Simulation summary

r2SCAN+rVV10 run on α-cristobalite SiO2(101) with 4.9 single silanols per nm², band of the Si-O stretch of OH bonded to Si (mixed with the motion of the slab's own bonds; the lower in wavenumber of 2 such; 2 modes per cell) at the reacting site after the step O-H* + Si(nPr)(OMe)3 → O-Si(nPr)(OMe)2* + MeOH, 1.6 nm² cell (remark: such values missed their lab check in r2SCAN+rVV10; the product may have lower forms) finished: harmonic wavenumber of the lowest mode in the band = 904 cm⁻¹, maximum harmonic wavenumber among the band's modes = 910 cm⁻¹
r2SCAN+rVV10 run on β-Si3N4(0001) with 6.0 NH2 and 6.0 NH per nm², band of the scissor of NH2 bonded to Hf and Si (3 modes per cell) at the reacting site before the step N-H* + N-HfCl3* → (N)2HfCl2* + HCl (earlier: HfCl4 binds at N-H and loses Cl as HCl), 1.5 nm² cell (remark: such values missed their lab check in r2SCAN+rVV10) finished: harmonic wavenumber of the lowest mode in the band = 1547 cm⁻¹, maximum harmonic wavenumber among the band's modes = 1571 cm⁻¹, harmonic vibrational frequency for an electric field normal to the surface = 1564 cm⁻¹, harmonic IR band position for light polarized parallel to the surface = 1559 cm⁻¹